Computed values

Q: What does a hydrogen-like model (on r²SCAN's band mass) give for a Sc atom occupying a Cd lattice site (ScCd) in tetragonal Cd2OS in I-42d, #122 (remark: a hydrogen-like estimate)?
A: The HSE06 donor ionization energy is 0.01 eV and the deepest defect transition level measured from the nearer of the VBM and CBM (HSE06) is 0.01 eV.

Task: estimate the the study of a defect in HSE06 (with r²SCAN+rVV10's lattice and size correction) result for a Na atom occupying a Mg lattice site (NaMg) in orthorhombic Mg2CdSeS2 in Cmc21, #36.
Answer: HSE06 donor ionization energy 2.75 eV, HSE06 acceptor ionisation energy of the defect, measured from the top of the valence band 0.69 eV and deepest defect transition level measured from the nearer of the VBM and CBM (HSE06) 0.69 eV

Task: estimate the the study of a defect in HSE06 (with r²SCAN+rVV10's lattice and size correction) result for a Sb atom occupying a Ge lattice site (SbGe) in monoclinic Ge3F8 in P21/c, #14.
Answer: HSE06 donor ionization energy 3.20 eV, HSE06 acceptor ionisation energy of the defect, measured from the top of the valence band 2.74 eV and deepest defect transition level measured from the nearer of the VBM and CBM (HSE06) 2.74 eV

Task: estimate the the study of a defect in HSE06 (with r²SCAN's lattice and size correction) result for a Fe atom occupying a Bi lattice site (FeBi) in monoclinic Bi2O2(SO4) in C2/c, #15.
Answer: HSE06 donor ionization energy 3.72 eV, HSE06 acceptor ionisation energy of the defect, measured from the top of the valence band 1.79 eV and deepest defect transition level measured from the nearer of the VBM and CBM (HSE06) 1.79 eV

Task: estimate the the study of a defect in HSE06 (with r²SCAN's lattice and size correction) result for a vanadium atom occupying a Sn lattice site in cubic Ca6SnO8 in Fm-3m, #225.
Answer: HSE06 donor ionization energy 2.68 eV, HSE06 acceptor ionisation energy of the defect, measured from the top of the valence band 3.66 eV and deepest defect transition level measured from the nearer of the VBM and CBM (HSE06) 2.27 eV

Task: estimate the the study of a defect in HSE06 (with r²SCAN's lattice and size correction) result for a Se atom occupying a Ge lattice site (SeGe) in hexagonal Bi2Ge3O9 in P63/m, #176.
Answer: HSE06 donor ionization energy 3.21 eV and deepest defect transition level measured from the nearer of the VBM and CBM (HSE06) 1.42 eV

Q: What does the study of a defect in HSE06 (with r²SCAN's lattice and size correction) give for Tl on Zn's site in MgZn2Se3 in Cc?
A: The HSE06 donor ionization energy is 0.80 eV, the HSE06 acceptor ionisation energy of the defect, measured from the top of the valence band is 2.32 eV and the deepest defect transition level measured from the nearer of the VBM and CBM (HSE06) is 0.80 eV.

Q: What does the study of a defect in HSE06 (with r²SCAN's lattice and size correction) give for Rb on Ca's site in Ca5Ge3O11 in P-1?
A: The HSE06 donor ionization energy is 4.16 eV, the HSE06 acceptor ionisation energy of the defect, measured from the top of the valence band is 1.07 eV and the deepest defect transition level measured from the nearer of the VBM and CBM (HSE06) is 1.07 eV.

Task: estimate the the study of a defect in HSE06 (with r²SCAN's lattice and size correction) result for a Ti atom occupying a Lu lattice site (TiLu) in orthorhombic Lu3TaO7 in C2221, #20.
Answer: HSE06 donor ionization energy 1.90 eV, HSE06 acceptor ionisation energy of the defect, measured from the top of the valence band 3.98 eV and deepest defect transition level measured from the nearer of the VBM and CBM (HSE06) 1.90 eV

Task: estimate the the study of a defect in HSE06 (with r²SCAN+rVV10's lattice and size correction) result for a Bi atom occupying a Sn lattice site (BiSn) in rhombohedral ZrSnO3 in R-3, #148.
Answer: HSE06 donor ionization energy 1.12 eV, HSE06 acceptor ionisation energy of the defect, measured from the top of the valence band 1.86 eV and deepest defect transition level measured from the nearer of the VBM and CBM (HSE06) 1.12 eV

Task: estimate the the study of a defect in HSE06 (with r²SCAN+rVV10's lattice and size correction) result for a Ti atom occupying a Bi lattice site (TiBi) in monoclinic SrBi2O4 in C2/m, #12.
Answer: HSE06 donor ionization energy 1.11 eV, HSE06 acceptor ionisation energy of the defect, measured from the top of the valence band 2.67 eV and deepest defect transition level measured from the nearer of the VBM and CBM (HSE06) 1.11 eV

Q: What does the study of a defect in HSE06 (with r²SCAN's lattice and size correction) give for a Te atom occupying a Zr lattice site (TeZr) in baddeleyite (ZrO2)?
A: The HSE06 donor ionization energy is 3.23 eV and the deepest defect transition level measured from the nearer of the VBM and CBM (HSE06) is 2.03 eV.